When a nearest-neighbor Mn_Ga–F_i pair in wurtzite gallium nitride (P6_3mc) (charge -1, spin 2, about Cs symmetry, nucleus: Ga with 4 N at 1.94 to 1.96 Å, 3.2 Å from the atom with the most spin) is calculated with DD-PBE0 on HSE06 geometries, the ⁶⁹Ga quadrupole coupling constant is -4.10 MHz and the Voronoi spin population of the atom is 0.008 electrons.
When a nearest-neighbor Ga_Ge–Ga_Ge pair in rutile germanium dioxide (P4_2/mnm) (charge 0, spin 1, about Cs symmetry, nucleus: Ga with 6 O at 1.87 to 2.08 Å, part of the defect, 2.04 Å from the atom with the most spin) is calculated with HSE06 hybrid DFT, the ⁶⁹Ga quadrupole coupling constant is 20.0 MHz, the asymmetry parameter of the electric-field-gradient (EFG) tensor is 0.62, the Voronoi spin population of the atom is -0.011 electrons, the s-orbital spin population in the atom's PAW sphere is -0.005 electrons, the atomic p spin population ρp (PAW sphere) is -0.010 electrons and the atomic d spin population ρd (PAW sphere) is -0.002 electrons.
When Pd_Ga in monoclinic gallium oxide (charge -1, spin 1, on the Ga site with 6 O at a mean 2.00 Å, about Cs symmetry, nucleus: Ga with 4 O at 1.79 to 1.87 Å, 3.4 Å from the atom with the most spin, mean of 2 alike) is calculated with PBEsol on HSE06 geometries, the ⁶⁹Ga quadrupole coupling constant is 21.7 MHz and the Voronoi spin population of the atom is 0.006 electrons.
We ran DD-PBE0 on HSE06 geometries on a nearest-neighbor Ga_Mg–Ga_Mg pair in magnesium oxide (Fm-3m) (charge +1, spin 1/2, about C2v symmetry, nucleus: Ga with 6 O at 2.07 to 2.27 Å, part of the defect and with the most spin) (remark: this charge is never the stable one) and found that its ⁶⁹Ga quadrupole coupling constant is -1.85 MHz and its Voronoi spin population of the atom is 0.391 electrons.